Computed values

Calculations on the reaction [Rh(H₂O)₆]³⁺ + C₂H₃O₂⁻ ⇌ [Rh(C₂H₃O₂)(H₂O)₅]²⁺ + H₂O in aqueous solution (ligand, in any protonation state: acetate) with ωB97M-V/SMD//B3LYP-D4 with no outer waters (remark: this method missed its lab check; the method's mean absolute error on like measurements is 9.3 log units) yield a log K for binding at 25 °C of 17.4 and a standard reaction Gibbs energy at 25 °C of -99.5 kJ/mol.
With TASK, we obtain for interstitial H atom in the vicinity of the a-La₂O₃/a-SiO₂ interface (inside the amorphous La₂O₃ film, 3.0 Å off interface 2, +1 state bonded to 1 lanthanum and 1 oxygen, -1 state bonded to 3 lanthanum) (remark: one site in one model; one charge is only metastable; the H stays a proton, with its electrons on the stack's own atoms; not converged with the cell's size; its depth differs with its charge; the same calculation in HSE06 missed its lab check) an E(+1/0) − E_V, with E_V of amorphous La₂O₃ of 4.90 eV.